| Crystal | Case | Theory | Remark | Result |
|---|---|---|---|---|
| non-crystalline GeO2 | one H2 molecule, at one cell's bottleneck, in a ring of 11 Ge and 11 O atoms, centred 2.15 Å from the nearest atom of the undisturbed glass, closest contact H to O 2.08 Å | r²SCAN+rVV10 | not checked against measurements; a learned potential made the glass | activation energy of permeability (peak of the lowest-barrier path across the glass, gas-phase reference) 0.55 eV; diffusion energy barrier ΔE_diff (top of the easiest pathway through the glass, with the lowest-energy site as zero) 0.68 eV; change in the permeation barrier due to zero-point motion 0.17 eV |
| non-crystalline ZrSiO4 | one H2 molecule, at one cell's bottleneck, in a ring of 3 Zr, 3 Si and 6 O atoms, centred 1.27 Å from the nearest atom of the undisturbed glass, closest contact H to O 1.94 Å | PBE0-D3(BJ) on r²SCAN+rVV10 geometries | not checked against measurements; a learned potential made the glass; bonds of the glass change | activation energy of permeability (peak of the lowest-barrier path across the glass, gas-phase reference) 1.06 eV; diffusion energy barrier ΔE_diff (top of the easiest pathway through the glass, with the lowest-energy site as zero) 1.21 eV |
| non-crystalline CaMgSi2O6 | one triplet O2 molecule, at one cell's bottleneck, in a ring of 1 Ca, 5 Si and 6 O atoms, centred 1.24 Å from the nearest atom of the undisturbed glass, closest contact O to Ca 2.34 Å | r²SCAN on r²SCAN+rVV10 geometries | not checked against measurements; a learned potential made the glass; bonds of the glass change; the search can miss sites where the gas takes an electron or reacts; a lower path may be missing | activation energy of permeability (peak of the lowest-barrier path across the glass, gas-phase reference) 2.61 eV; diffusion energy barrier ΔE_diff (top of the easiest pathway through the glass, with the lowest-energy site as zero) 2.05 eV |
| a-SiCN:H with 21 at.% H (modeled as Si46N32C26H28) | one Kr atom, at one cell's bottleneck, in a ring of 10 Si, 7 C and 3 N atoms, centred 1.73 Å from the nearest atom of the undisturbed glass, closest contact Kr to H 2.34 Å | rev-vdW-DF2 on r²SCAN+rVV10 geometries | not checked against measurements; the glass is a bond-switching model | activation energy of permeability (peak of the lowest-barrier path across the glass, gas-phase reference) 1.19 eV |
| amorphous SiO_x (x = 1.5) in a supercell of composition Si44O66 | one HF molecule, at one cell's bottleneck, in a ring of 7 Si and 5 O atoms, centred 2.16 Å from the nearest atom of the undisturbed glass, closest contact H to O 1.61 Å | PBE0-D3(BJ) on r²SCAN+rVV10 geometries | not checked against measurements; the glass is a bond-switching model | activation energy of permeability (peak of the lowest-barrier path across the glass, gas-phase reference) 0.15 eV; diffusion energy barrier ΔE_diff (top of the easiest pathway through the glass, with the lowest-energy site as zero) 0.64 eV |
| low-density a-SiO2 | one CO2 molecule, one amorphous cell, at the diffusion path's bottleneck, nearest atom 2.91 Å from its center in the gas-free matrix, minimum penetrant–matrix distance O–O 2.93 Å | PBE0-D3(BJ) on r²SCAN+rVV10 geometries | not checked against measurements; the glass is a bond-switching model; one of the path's saddles is unconfirmed, so the barrier may be too low; the top is approximate, as no saddle converged | activation energy of permeability (peak of the lowest-barrier path across the glass, gas-phase reference) -0.29 eV; diffusion energy barrier ΔE_diff (top of the easiest pathway through the glass, with the lowest-energy site as zero) 0.10 eV |
| non-crystalline Si4O5N2 | one H2O molecule, at one cell's bottleneck, in a ring of 7 Si, 3 N and 4 O atoms, centred 2.07 Å from the nearest atom of the undisturbed glass, closest contact H to O 1.73 Å | PBE0-D3(BJ) on r²SCAN+rVV10 geometries | not checked against measurements; a learned potential made the glass; for the intact gas, which may also react with the glass; a lower path may be missing | activation energy of permeability (peak of the lowest-barrier path across the glass, gas-phase reference) 1.01 eV; diffusion energy barrier ΔE_diff (top of the easiest pathway through the glass, with the lowest-energy site as zero) 1.60 eV |
| amorphous TiSi2O6 | one triplet O2 molecule, at one cell's bottleneck, in a ring of 3 Ti, 4 Si and 7 O atoms, centred 1.98 Å from the nearest atom of the undisturbed glass, closest contact O to O 2.39 Å | PBE0-D3(BJ) on r²SCAN+rVV10 geometries | not checked against measurements; a learned potential made the glass; the search can miss sites where the gas takes an electron or reacts | activation energy of permeability (peak of the lowest-barrier path across the glass, gas-phase reference) 0.69 eV; diffusion energy barrier ΔE_diff (top of the easiest pathway through the glass, with the lowest-energy site as zero) 0.95 eV |
| amorphous Y2O3 | one triplet O2 molecule | rev-vdW-DF2 on r²SCAN+rVV10 geometries | not checked against measurements; a learned potential made the glass; the search can miss sites where the gas takes an electron or reacts; for the intact gas, which may also react with the glass; may be too low, as a cell with no path isn't counted; in some cells the gas reacts beyond the saddle, or the gas is partly an ion, which semilocal DFT favours, or some of the gas's spin passes to the glass, or a lower path may be missing, or the top is approximate, as no saddle converged, or counted from a lower form of the glass, or one of the path's saddles is unconfirmed, so the barrier may be too low, or the barrier is only a lower bound for its path | median percolation barrier for permeation through 3 glass cells, each measured from the free gas 2.38 eV |
| non-crystalline Hf2Si2O5N2 | one triplet O2 molecule, one amorphous cell, at the diffusion path's bottleneck, nearest atom 1.23 Å from its center in the gas-free matrix, minimum penetrant–matrix distance O–Hf 2.16 Å | r²SCAN+rVV10 | not checked against measurements; a learned potential made the glass; bonds of the glass change; the search can miss sites where the gas takes an electron or reacts; for the intact gas, which may also react with the glass; what the saddle joins is unconfirmed; the gas is partly an ion, which semilocal DFT favours; some of the gas's spin passes to the glass; the top is approximate, as no saddle converged | activation energy of permeability (peak of the lowest-barrier path across the glass, gas-phase reference) 2.26 eV; diffusion energy barrier ΔE_diff (top of the easiest pathway through the glass, with the lowest-energy site as zero) 2.79 eV; change in the permeation barrier due to zero-point motion 0.05 eV |
| non-crystalline Ta2O5 | one Kr atom, at one cell's bottleneck, in a ring of 6 Ta and 6 O atoms, centred 1.67 Å from the nearest atom of the undisturbed glass, closest contact Kr to O 2.55 Å | r²SCAN on r²SCAN+rVV10 geometries | not checked against measurements; a learned potential made the glass; bonds of the glass change; the energy may include a settling of the glass | activation energy of permeability (peak of the lowest-barrier path across the glass, gas-phase reference) 3.80 eV; diffusion energy barrier ΔE_diff (top of the easiest pathway through the glass, with the lowest-energy site as zero) 2.90 eV |
| hydrogenated amorphous silicon, with 10% H (modelled as H12Si108) | one Kr atom | r²SCAN+rVV10 | not checked against measurements; a learned potential made the glass; in some cells a lower path may be missing | median percolation barrier for permeation through 5 glass cells, each measured from the free gas 4.90 eV; E_top − E_gas for permeation, ZPE included (highest point of the easiest path through the glass above the free-gas level, 5-cell median) 4.92 eV; overall diffusion barrier along the optimal minimum-energy path (MEP) through the glass, referenced to the lowest-energy site (5-cell median) 5.14 eV; zero-point-corrected migration barrier (maximum along the most favorable pathway through the glass, referenced to the deepest site, median of 5 simulation cells) 5.15 eV |
| amorphous SiOCN network in which 11% of the atoms are hydrogen (simulation cell Si40O40N18C10H14) | one CO molecule, at one cell's bottleneck, in a ring of 8 Si, 2 C, 1 N and 5 O atoms, centred 1.94 Å from the nearest atom of the undisturbed glass, closest contact C to H 2.32 Å | rev-vdW-DF2 on r²SCAN+rVV10 geometries | not checked against measurements; the glass is a bond-switching model; for the intact gas, which may also react with the glass | activation energy of permeability (peak of the lowest-barrier path across the glass, gas-phase reference) 1.10 eV; diffusion energy barrier ΔE_diff (top of the easiest pathway through the glass, with the lowest-energy site as zero) 1.49 eV |
| non-crystalline SnO2 | one Ar atom, one amorphous cell, at the diffusion path's bottleneck, nearest atom 1.53 Å from its center in the gas-free matrix, minimum penetrant–matrix distance Ar–O 2.51 Å | PBE0-D3(BJ) on r²SCAN+rVV10 geometries | not checked against measurements; a learned potential made the glass; bonds of the glass change; what the saddle joins is unconfirmed; a lower path may be missing; the top is approximate, as no saddle converged | activation energy of permeability (peak of the lowest-barrier path across the glass, gas-phase reference) 5.42 eV; diffusion energy barrier ΔE_diff (top of the easiest pathway through the glass, with the lowest-energy site as zero) 3.22 eV |
| amorphous GeS2 | one Kr atom, at one cell's bottleneck, centred 2.32 Å from the nearest atom of the undisturbed glass, closest contact Kr to S 3.10 Å | rev-vdW-DF2 on r²SCAN+rVV10 geometries | not checked against measurements; a learned potential made the glass | activation energy of permeability (peak of the lowest-barrier path across the glass, gas-phase reference) 0.65 eV; diffusion energy barrier ΔE_diff (top of the easiest pathway through the glass, with the lowest-energy site as zero) 0.99 eV |
| porous organosilica glass (SiCOH) with Me/Si = 2/3 (simulation cell: Si27C18O45H54) | one NO molecule | rev-vdW-DF2 on r²SCAN+rVV10 geometries | not checked against measurements; the glass is a bond-switching model; the search can miss sites where the gas takes an electron or reacts; in some cells the top is approximate, as no saddle converged, or a lower path may be missing | median percolation barrier for permeation through 5 glass cells, each measured from the free gas -0.14 eV; overall diffusion barrier along the optimal minimum-energy path (MEP) through the glass, referenced to the lowest-energy site (5-cell median) 0.10 eV |